DFT results

When La on Hf's site next to a vacancy of O in monoclinic HfO2 (P21/c) (charge 0, spin 1/2, on the O site with 3 Hf at a mean 2.08 Å, about C1 symmetry, nucleus: Hf with 7 O at 2.03 to 2.26 Å, 3.52 Å from the atom with the most spin) is calculated with hybrid DFT (HSE06) (remark: hardly checked against measurements for such a metal; the orbital term is left out, and may be large; the isotropic part lacks core polarization), the hafnium-177 hyperfine interaction tensor eigenvalue closest to zero is 13.0 MHz, the ¹⁷⁷Hf principal hyperfine coupling constant (middle by magnitude) is 13.5 MHz and the ¹⁷⁷Hf principal hyperfine coupling constant (largest in magnitude) is 15.2 MHz.